Calculated properties

Calculations on Ti2PtS4Se2 [C2/m] with HSE06+D3(BJ) yield a calculated lowest direct band-gap energy E_dir of 0.578 eV and a harmonic average of the effective mass of holes over crystal directions of 0.304 m₀.